wurtzite AlN in P6₃mc, hexagonal, Ga-on-Al substitution next to a N self-interstitial, charge +1, spin 1, about Cs symmetry, nucleus: N with 1 N at 1.27 Å, 1 Al at 1.90 Å and 1 Ga at 1.96 Å, part of the defect and with the most spin / HSE06 / ¹⁴N isotropic hyperfine coupling constant 11.1 MHz / ¹⁴N anisotropic hyperfine constant b (A∥ = a + 2b) 13.2 MHz / ¹⁴N nuclear quadrupole coupling constant -1.18 MHz / asymmetry of the EFG tensor 0.18 / ∫(ρ↑ − ρ↓) dV over the atom's Voronoi cell 0.851 electrons / integrated s spin density inside the atomic PAW sphere 0.018 electrons
zinc blende BN, Mg-on-B substitution next to a Mg-on-B substitution, charge -1, spin 1/2, about C2v symmetry, nucleus: N with 4 B at 1.54 to 1.58 Å, 2.37 Å from the atom with the most spin, mean of 4 alike / HSE06 / ¹⁴N isotropic hyperfine coupling constant 4.07 MHz / ¹⁴N anisotropic hyperfine constant b (A∥ = a + 2b) 2.47 MHz / ¹⁴N nuclear quadrupole coupling constant 0.42 MHz / asymmetry of the EFG tensor 0.75 / ∫(ρ↑ − ρ↓) dV over the atom's Voronoi cell 0.036 electrons / integrated s spin density inside the atomic PAW sphere 0.002 electrons
wurtzite GaN in P6₃mc, hexagonal, Fe-on-Ga substitution next to a S-on-N substitution, charge +1, spin 5/2, about C3v symmetry, nucleus: N with 1 Fe at 1.93 Å and 3 Ga at 1.94 to 1.96 Å, 1.93 Å from the atom with the most spin, mean of 3 alike / r2SCAN on HSE06 geometries (remark: in a test radical the isotropic part was over 25% off the all-electron value) / ¹⁴N isotropic hyperfine coupling constant 5.26 MHz / ¹⁴N anisotropic hyperfine constant b (A∥ = a + 2b) 0.92 MHz
orthorhombic Si₂N₂O in Cmc2₁, orthorhombic, B-on-Si substitution next to a N-on-O antisite defect, charge 0, spin 1, about C1 symmetry, nucleus: N with 1 B at 1.56 Å and 2 Si at 1.72 Å, 2.47 Å from the atom with the most spin / HSE06 / ¹⁴N isotropic hyperfine coupling constant 6.27 MHz / ¹⁴N anisotropic hyperfine constant b (A∥ = a + 2b) 2.43 MHz / ¹⁴N nuclear quadrupole coupling constant -2.16 MHz / asymmetry of the EFG tensor 0.30 / ∫(ρ↑ − ρ↓) dV over the atom's Voronoi cell 0.086 electrons / integrated s spin density inside the atomic PAW sphere 0.006 electrons